According to PET-OMAD-S (machine-learned potential), rhombohedral KTlPb2Br6 (R3) has a lowest zone-center optical phonon frequency (negative if imaginary) of 30.51 cm⁻¹.